Simulation summary

| Crystal | Space group | Case | Theory | Remark | Result |
|---|---|---|---|---|---|
| the gas-phase ligand exchange CoCl2 + Al(N(CH3)2)3 → Co(N(CH3)2)Cl + Al(N(CH3)2)2Cl | - | - | ωB97X-D3(BJ) | - | reaction entropy at 298 K and 1 bar 46.1 J/(mol K); zero-point contribution to the reaction enthalpy -1.8 kJ/mol |
| Pt(PF₃) adsorbed on the Pt (111) facet | - | - | rev-vdW-DF2 | - | shortest bond from adsorbate Pt to surface Pt 2.59 Å; Pt-P bond length within the adsorbate 2.15 Å; F-P bond length within the adsorbate 1.57 Å |
| amorphous ternary oxide containing gallium and zinc in a mole ratio of 1 to 5 | - | Ga atom (bonded to 4 O; 3.07 Å from the defect) at an O vacancy with one H 2.6 Å away (charge -1; as H on metal; the missing O was bonded to 1 Ga and 2 Zn; the metals nearest to the vacant site are Zn at 1.4 Å, Zn at 1.5 Å, Zn at 1.8 Å, Ga at 2.5 Å and Zn at 2.9 Å) | r²SCAN | such values missed their lab check; a learned potential made the glass; it may ionize in a larger cell; metals trap two of the electrons, and in HSE06 such forms are almost never as stable as charge +1 | quadrupole coupling C_Q of ⁷¹Ga 9.3 MHz; field-gradient asymmetry η 0.47 |
| ordered Hf₀.₅Zr₀.₅O₂ | Pc, no. 7 | Mg_Hf-V_O, polar orthorhombic phase, Hf and Zr in alternate (001) planes, charge +1, spin 1/2, on the O site with 2 Hf and 1 Zr at a mean 2.11 Å, about C1 symmetry, nucleus: Zr with 7 O at 2.10 to 2.22 Å, 2.15 Å from the atom with the most spin | DD-PBE0 on HSE06 geometries | this charge is never the stable one; the isotropic part is numerically unsure by about 3 MHz; the isotropic part lacks core polarization | isotropic ⁹¹Zr hyperfine coupling a 12.6 MHz |
| hafnium tetrakis(dimethylamide) on bare TiC(100) | - | non-dissociative adsorption, θ = 0.82 nm⁻² | r2SCAN+rVV10 | - | deformation energy of the surface 0.48 eV; deformation energy of the adsorbate 1.93 eV; interaction energy of the deformed adsorbate and surface -5.04 eV; nonlocal dispersion term of the adsorption energy -1.22 eV |
| freestanding (110)-oriented rutile TiO₂ (P42/mnm) film 6 cation layers thick | - | 2×1, no adsorbates, 2 Gd_Ti + 1 V_O / 38 Å², dopants mid-film | one-shot HSE06 on r2SCAN+rVV10 orbitals and geometries | not checked against measurements; the k-mesh can miss a band edge; 4f levels left out | ionisation energy (face with the higher vacuum level) 8.50 eV; ionisation energy (face with the lower vacuum level) 7.77 eV |
| hafnon (hafnium orthosilicate) | - | Y_Hf-Hᵢ, ground-state structure at each charge state q | HSEsol | the supercell may bias an open shell's anisotropy; not checked against measurements | slope of the formation energy with tensile biaxial strain in the (001) plane (charge +1, Fermi level at the valence band top) -193 meV/%; slope of the formation energy with tensile strain under uniaxial stress along [100] (charge +1, Fermi level at the valence band top, minimum over orientations) -115 meV/%; slope of the formation energy with tensile strain under uniaxial stress along [100] (charge +1, Fermi level at the valence band top, maximum over orientations) -68 meV/% |
| thermal ALD of MoSi2 on Si-terminated hexagonal MoSi2(10-11) from MoI4, then SiH3N(CH3)2 | - | doses: 10 Pa for 2 s then 100 Pa for 10 s, with 5 s purges | a mean-field microkinetic model on RPBE//rev-vdW-DF2 (worse than guessing on published processes) | this model missed its lab check; growth from the precursor alone may be false; saturation is unsure, as dense layers rebuild the surface; unlimited, CVD-like growth from an endless supply of gas, off the film's composition | net Mo growth per cycle (200 °C) 0.60 atoms/nm²; net Si growth per cycle (200 °C) 0.00 atoms/nm²; net Mo growth per cycle (300 °C) 23 atoms/nm²; net Si growth per cycle (300 °C) 0.00 atoms/nm²; net Mo growth per cycle (400 °C) 340 atoms/nm²; net Si growth per cycle (400 °C) 0.00 atoms/nm² |
| reaction CoCp(CO)2* → Co(CO)2* + (Cp)* on Si-terminated CoSi2(111) precovered with 2.0 (Cp) per nm² | - | simulation cell of 1.49 nm² in the surface plane | RPBE//rev-vdW-DF2 | the layer rearranges into a higher form than its reference, and a lower one may exist; the search may have missed a lower arrangement of the layer; DFT didn't follow the whole path; the reactant is unbound in this method, so this means little | activation barrier from the adsorbed reactant 1.13 eV |
| amorphous multicomponent oxide with In, Ga and Zn cations in a mole ratio of 2:1:3 | - | O atom (bonded to 1 In, 1 Ga and 2 Zn; 2.85 Å from the defect) at an O vacancy holding two H (charge 0; as two H on metals; the missing O was bonded to 2 In and 2 Zn; nearest metals In at 2.2 Å, In at 2.2 Å, Zn at 2.4 Å, Zn at 3.1 Å and Zn at 3.1 Å) | r²SCAN | such values missed their lab check; a learned potential made the glass | quadrupole coupling C_Q of ¹⁷O -2.34 MHz; field-gradient asymmetry η 0.86 |
| α-cristobalite SiO₂(101) with a single-silanol density of 4.9 nm⁻² | - | band of the bend of CH bonded to two C and Hf (the 6th highest in wavenumber of 6 such; 6 modes per cell) at the reacting site after the step O-H* + HfCp2Me2 → O-Hf(C5H5)2Me* + CH4, lateral cell size 1.6 nm² | PBEsol | not checked against measurements; the product may have lower forms | infrared intensity (per cell, field normal to the surface) 59 km/mol |
| Rh | Fm-3m | C-O pair (interstitial C and interstitial O), 108-site supercell, 3.33 Å apart, sharing 1 host neighbour, C beside 6 Rh, O beside 4 Rh | PBEsol on rescaled r2SCAN geometries | not checked against measurements; may not be converged with the cell's size | binding energy (positive if they attract) -0.174 eV |